{"compound": "CaRhC", "space_group": "P4₂/mmc", "method": "r²SCAN", "crystallographic density D_x [g/cm3]": 5.128, "mean nearest-neighbour distance [Å]": 2.135, "cell length a [Å]": 3.840, "c [Å]": 6.806, "average of the 2 shortest interatomic distances from the C site [Å]": 1.920}
{"compound": "CaGdIrPt", "space_group": "Amm2", "method": "GGA-PBEsol", "crystallographic density D_x [g/cm3]": 11.25, "mean nearest-neighbour distance [Å]": 2.802, "cell length a [Å]": 4.157, "b [Å]": 3.884, "c [Å]": 10.69, "average of the 7 shortest interatomic distances from the Gd site [Å]": 2.972}
{"compound": "VOBr₂", "space_group": "Immm", "system": "ferromagnetic (110) sheets with alternating magnetization", "method": "r2SCAN+D3(BJ)", "crystallographic density D_x [g/cm3]": 4.528, "mean nearest-neighbour distance [Å]": 2.167}
{"compound": "ZrV₃Se₈", "space_group": "R3̄m", "method": "r2SCAN+rVV10", "crystallographic density D_x [g/cm3]": 5.417, "mean nearest-neighbour distance [Å]": 2.532, "cell length a [Å]": 6.993, "c [Å]": 19.02, "average of the 6 shortest interatomic distances from the V site [Å]": 2.524}
{"compound": "CsGeO", "space_group": "I4/mmm", "method": "r²SCAN", "crystallographic density D_x [g/cm3]": 3.897, "mean nearest-neighbour distance [Å]": 2.197, "cell length a [Å]": 4.382, "c [Å]": 19.66, "average of the 5 shortest interatomic distances from the Cs site [Å]": 3.114}
{"compound": "Cs₂H₂Te", "space_group": "C2/c", "method": "HSE06", "crystallographic density D_x [g/cm3]": 3.650, "mean nearest-neighbour distance [Å]": 2.535, "cell length a [Å]": 11.11, "b [Å]": 6.309, "c [Å]": 10.98, "conventional unit cell angle β [degrees]": 110.7}
{"compound": "Sc2CI2", "space_group": "R-3m", "system": "started as C2/m", "method": "HSE06+D3", "crystallographic density D_x [g/cm3]": 5.063, "mean nearest-neighbour distance [Å]": 2.613, "cell length a [Å]": 3.632, "c [Å]": 30.64, "smallest separation between any scandium atom and another atom [Å]": 2.405}
{"compound": "AuAlSiO₄", "space_group": "I4̄", "method": "GGA-PBEsol", "crystallographic density D_x [g/cm3]": 5.545, "mean nearest-neighbour distance [Å]": 1.763, "cell length a [Å]": 4.940, "c [Å]": 7.756, "average of the 4 shortest interatomic distances from the Au site [Å]": 2.383}
{"compound": "Ag₂CdPbO₄", "space_group": "P2/m", "method": "r²SCAN", "crystallographic density D_x [g/cm3]": 8.838, "mean nearest-neighbour distance [Å]": 2.280, "cell length a [Å]": 5.886, "b [Å]": 3.323, "c [Å]": 6.304, "conventional unit cell angle β [degrees]": 114.1}
{"compound": "Cs₂NaLi₂Br₅", "space_group": "P1", "system": "ordered P1 structure", "method": "GGA-PBEsol", "crystallographic density D_x [g/cm3]": 3.647, "mean nearest-neighbour distance [Å]": 2.774, "cell length a [Å]": 8.088, "b [Å]": 8.995, "c [Å]": 9.989}
{"compound": "GaB3P2Sb2", "space_group": "Amm2", "method": "r²SCAN", "crystallographic density D_x [g/cm3]": 5.031, "mean nearest-neighbour distance [Å]": 2.135, "cell length a [Å]": 3.531, "b [Å]": 7.310, "c [Å]": 10.42, "average of the 4 shortest interatomic distances from the B site [Å]": 2.177}
{"compound": "PtCo₅Ni₄", "space_group": "P3m1", "method": "r²SCAN", "crystallographic density D_x [g/cm3]": 10.62, "mean nearest-neighbour distance [Å]": 2.451, "cell length a [Å]": 2.540, "c [Å]": 20.28, "average of the 12 shortest interatomic distances from the Pt site [Å]": 2.609}
{"compound": "AgBaOH", "space_group": "P4/nmm", "method": "r²SCAN", "crystallographic density D_x [g/cm3]": 6.771, "mean nearest-neighbour distance [Å]": 2.270, "cell length a [Å]": 3.917, "c [Å]": 8.382, "average of the 5 shortest interatomic distances from the Ag site [Å]": 2.110}
{"compound": "MgHfO₃", "space_group": "P4mm", "method": "r2SCAN+D3(BJ)", "crystallographic density D_x [g/cm3]": 6.213, "mean nearest-neighbour distance [Å]": 2.004, "cell length a [Å]": 3.953, "c [Å]": 4.290, "average of the 5 shortest interatomic distances from the Hf site [Å]": 2.011}
{"compound": "MgAs₄Se₈", "space_group": "C2/m", "method": "r2SCAN+D3(BJ)", "crystallographic density D_x [g/cm3]": 4.979, "mean nearest-neighbour distance [Å]": 2.488, "cell length a [Å]": 13.30, "b [Å]": 7.305, "c [Å]": 8.466, "conventional unit cell angle β [degrees]": 129.2}
{"compound": "YZr₂Au₃", "space_group": "P4/mmm", "method": "r²SCAN", "crystallographic density D_x [g/cm3]": 11.39, "mean nearest-neighbour distance [Å]": 2.968, "cell length a [Å]": 3.529, "c [Å]": 10.09, "average of the 14 shortest interatomic distances from the Zr site [Å]": 3.166}
{"compound": "FeZn2InN", "space_group": "P4/mmm", "method": "GGA-PBEsol", "remark": "not the ground state", "crystallographic density D_x [g/cm3]": 7.662, "mean nearest-neighbour distance [Å]": 2.158, "cell length a [Å]": 4.352, "c [Å]": 3.609, "average of the 2 shortest interatomic distances from the Zn site [Å]": 2.176}
{"compound": "Ga₄Al₃P₆As", "space_group": "R3m", "method": "r²SCAN", "crystallographic density D_x [g/cm3]": 3.561, "mean nearest-neighbour distance [Å]": 2.368, "cell length a [Å]": 3.881, "c [Å]": 66.55, "average of the 4 shortest interatomic distances from the Ga site [Å]": 2.374}
{"compound": "NiFe", "space_group": "P42/mmc", "system": "started as Pmmm", "experimental value": "NiFe (tetrataenite, P4/mmm): density = 8.275 g/cm³ (calculated from cell)", "method": "r²SCAN", "crystallographic density D_x [g/cm3]": 8.498, "mean nearest-neighbour distance [Å]": 2.495, "cell length a [Å]": 3.529, "c [Å]": 7.189, "smallest separation between any nickel atom and another atom [Å]": 2.495}
{"compound": "BeZnSeTe", "space_group": "Ima2", "method": "HSE06", "crystallographic density D_x [g/cm3]": 5.135, "mean nearest-neighbour distance [Å]": 2.373, "cell length a [Å]": 7.968, "b [Å]": 7.965, "c [Å]": 11.45}
{"compound": "ScNi₂InN", "space_group": "P4/mmm", "method": "r²SCAN", "crystallographic density D_x [g/cm3]": 7.115, "mean nearest-neighbour distance [Å]": 2.199, "cell length a [Å]": 4.036, "c [Å]": 4.173, "average of the 2 shortest interatomic distances from the Ni site [Å]": 2.018}
{"compound": "Co₂Ni₂GaSb", "space_group": "P6̄m2", "method": "GGA-PBEsol", "crystallographic density D_x [g/cm3]": 9.580, "mean nearest-neighbour distance [Å]": 2.398, "cell length a [Å]": 4.108, "c [Å]": 5.061, "average of the 14 shortest interatomic distances from the Ni site [Å]": 2.666}
{"compound": "ZrTaNbWS₈", "space_group": "Cm", "method": "r2SCAN+D3(BJ)", "crystallographic density D_x [g/cm3]": 5.639, "mean nearest-neighbour distance [Å]": 2.456, "cell length a [Å]": 25.15, "b [Å]": 3.339, "c [Å]": 5.801, "conventional unit cell angle β [degrees]": 103.2}
{"compound": "Sc4MnRu", "space_group": "Pmmn", "method": "r²SCAN", "crystallographic density D_x [g/cm3]": 4.628, "mean nearest-neighbour distance [Å]": 2.772, "cell length a [Å]": 3.366, "b [Å]": 4.848, "c [Å]": 14.77, "average distance from the Sc site to the atoms in its nearest-neighbour shell [Å]": 3.167}